Q: What does r2SCAN+rVV10 give for Mo substituting for Cu in delafossite CuGaO2 (space group R-3m) (14.3% Mo)?
A: The net spin moment of the cell is 5 μB.